Compound & Space group & Functional & Result \\
\hline
monoclinic Ag$_{2}$As$_{2}$CdCs$_{2}$ & C2/m & HSE06 with spin-orbit coupling & offset of the lowest direct bandgap above the fundamental bandgap (HSE06 hybrid functional with spin–orbit interaction) 0.00 eV; decrease in the HSE06 bandgap on including SOC 0.00 eV \\
trigonal NaSnTe & P$\bar{3}$m1 & HSE06 with spin-orbit coupling & offset of the lowest direct bandgap above the fundamental bandgap (HSE06 hybrid functional with spin–orbit interaction) 0.23 eV; decrease in the HSE06 bandgap on including SOC -0.24 eV; HSE06 gap w/o SOC 0.00 eV \\
GeSe2S & P-1 & HSE06 with spin-orbit coupling & offset of the lowest direct bandgap above the fundamental bandgap (HSE06 hybrid functional with spin–orbit interaction) 0.26 eV; decrease in the HSE06 bandgap on including SOC 0.01 eV \\
orthorhombic Ba$_{3}$Bi$_{3}$NbO & Pnma & HSE06 with spin-orbit coupling & offset of the lowest direct bandgap above the fundamental bandgap (HSE06 hybrid functional with spin–orbit interaction) 0.05 eV; decrease in the HSE06 bandgap on including SOC 0.31 eV \\
Ba2HgAs2 & Ibam & HSE06 with spin-orbit coupling & offset of the lowest direct bandgap above the fundamental bandgap (HSE06 hybrid functional with spin–orbit interaction) 0.26 eV; decrease in the HSE06 bandgap on including SOC 0.09 eV \\
monoclinic Ag$_{2}$As$_{2}$Cs$_{2}$Zn & C2/m & HSE06 with spin-orbit coupling & offset of the lowest direct bandgap above the fundamental bandgap (HSE06 hybrid functional with spin–orbit interaction) 0.00 eV; decrease in the HSE06 bandgap on including SOC 0.00 eV \\
rhombohedral Ag$_{12}$Au$_{4}$SeTe$_{7}$ & R3 & HSE06 with spin-orbit coupling & offset of the lowest direct bandgap above the fundamental bandgap (HSE06 hybrid functional with spin–orbit interaction) 0.03 eV; decrease in the HSE06 bandgap on including SOC 0.08 eV \\
rhombohedral La$_{3}$SbTe$_{3}$ & R3c & HSE06 with spin-orbit coupling & offset of the lowest direct bandgap above the fundamental bandgap (HSE06 hybrid functional with spin–orbit interaction) 0.00 eV; decrease in the HSE06 bandgap on including SOC 0.15 eV \\